We ran DFT-r2SCAN on the (110) cubic YZrRh₂ surface [Fm3̄m, #225] and found that its γ_surf is 1.23 J/m2.
When the (110) AuCu3-type YTl₃ surface [Pm3̄m, #221] is calculated with DFT-r2SCAN, the γ_surf is 0.67 J/m2.
When the (112) tetragonal Ti₄MoAl₃ surface [I4/mmm, #139] is calculated with DFT-r2SCAN, the γ_surf is 2.17 J/m2.
We ran DFT-r2SCAN on the (111) surface of L12 La3In [Pm-3m] and found that its γ_surf is 0.78 J/m2.
When the (211) cubic W₃Tc surface [Fm3̄m, #225] is calculated with DFT-r2SCAN, the γ_surf is 3.36 J/m2.
We ran DFT-r2SCAN on the (331) cubic ScRh₂Sn surface [Fm3̄m, #225] and found that its γ_surf is 1.45 J/m2.
We ran r²SCAN+rVV10 on the (100) monoclinic Bi₂OCl₂F₂ surface [C2/m, #12] and found that its γ_surf is 0.19 J/m2.
When the (211) antiperovskite YPd₃B surface is calculated with DFT-r2SCAN, the γ_surf is 1.42 J/m2.
We ran DFT-r2SCAN on the (110) surface of rutile MgF2 [P42/mnm] and found that its γ_surf is 0.78 J/m2.
When the (101) chalcopyrite CuGaTe₂ surface [I4̄2d, #122] is calculated with DFT-r2SCAN, the γ_surf is 0.43 J/m2.
We ran DFT-r2SCAN on the (310) tetragonal YTa₄C₅ surface [I4/m, #87] and found that its γ_surf is 1.39 J/m2.
When the (100) surface of NbZn [P4/mmm] is calculated with DFT-r2SCAN, the γ_surf is 2.39 J/m2.